compound & space group & case & theory & result \\
\hline
Rb3AlF6 & I4/mmm & on the lattice of Cs3AlF6 & vdW-DF-cx & average electron effective mass 0.52 m0 \\
In$_{4}$AlP$_{2}$Sb$_{3}$ & No. 5 & - & PBEsol & electronic density of states near the Fermi level (within about 0.2 eV) 0.406 states/eV per atom \\